Computed values

We ran PBEsol on a neutral La vacancy (next to 4 S, 1 Se and 4 Te) in a sheet of La2SeSTe4 (32-atom cell, from the pure elements) (remark: doubtful) and found that its energy of formation is 6.88 eV. When neutral antisite C on the Al sublattice (next to 6 Al and 6 Hf) in Hf3NbAl2C2 (P3m1, No. 156) (32-atom supercell, referenced to the pure elements) is calculated with rMS-RPBEl (remark: doubtful: it includes the strain energy of another functional's geometry), the energy of formation is 3.39 eV.